Calculated properties

At the r2SCAN meta-GGA level, FeNiPt₂ (Pmmm, No. 47) shows a μ_Fe of 3.38 μB, a μ_Ni of 0.94 μB and a μ_Pt of 0.40 μB.